First-principles data

KLiMgSiS4 (I-4), (101) surface | r2SCAN+rVV10 | specific surface energy: 0.56 J/m2
tetragonal As4Nb5 (No. 87) | r2SCAN | ΔE_f: -0.71 eV/atom
orthorhombic CoWZr (No. 74) | r2SCAN | D_calc: 11.34 g/cm^3 | energy above the lowest-energy combination of other phases: 155 meV per atom | E_coh: 6.18 eV/atom | density of states at the Fermi level: 0.95 per eV per atom
rhombohedral As2SnTe4 (No. 166) | HSE06+D3 | magnetic moment: 0.00 μB per atom
tetragonal IK3O2 (No. 123) | r2SCAN+rVV10 | bulk modulus: 26 GPa
orthorhombic CdCs2GeS4 (No. 29) | r2SCAN+rVV10 | bulk modulus: 28 GPa
hexagonal AgCaP (No. 189), temperature: 300 | Boltzmann equation in PET-MAD, on a structure that the potential relaxed and DFT didn't | mean lattice thermal conductivity κ_L at 300 K (BTE, machine learning potential): 2.37 W/m-K | lattice thermal conductivity (LTC) along the highest-LTC direction, MLFF-based BTE, 300 K: 2.60 W/m-K | κ_L along the lowest-κ direction at 300 K (MLIP, BTE): 2.25 W/m-K | highest-to-lowest directional ratio of lattice thermal conductivity κ_l at 300 K obtained by solving the BTE with a machine learning potential (MLP): 1.15 | average lattice thermal conductivity without isotope scattering at 300 K from the Boltzmann transport equation with a machine-learned interatomic potential: 2.38 W/m-K | phonon ⟨Γ/ω⟩ at 300 K (MLIP, BTE): 2.77 %
tetragonal Co4FeGa2Sc (No. 141) | PBEsol | D_calc: 8.28 g/cm^3 | energy above the lowest-energy combination of other phases: 13 meV per atom | density of states at the Fermi level: 0.41 per eV per atom
tetragonal Be2GaLiSe4 (No. 82) | DD-RSH-CAM with spin-orbit coupling | calculated DD-RSH-CAM minimum direct gap minus fundamental gap: 0.00 eV
tetragonal AlAs4GeInMg (No. 82) | r2SCAN | bulk modulus: 63 GPa
orthorhombic Cs2HgSnTe4 (No. 70) | r2SCAN+rVV10 | mean atomic volume: 41.9 Å3/atom
Dy2ScAlTeSe5 (Cm) | r2SCAN+D4 | bulk modulus: 68 GPa
Pb2GeTa4O13 (P21) | r2SCAN | D_calc: 7.97 g/cm^3 | energy above the lowest-energy combination of other phases: 13 meV per atom | E_coh: 6.50 eV/atom
Lu3Au3Bi4 (I-43d) | r2SCAN+rVV10 | ΔE_f: -0.61 eV/atom
monoclinic AgAuCu2Dy4Se6Sr4Te6 (No. 6) | r2SCAN+rVV10 | shear modulus μ: 21 GPa | elastic modulus (E): 54 GPa
orthorhombic MgTe2 (No. 58) | HSE06 | calculated E_g (direct): 1.43 eV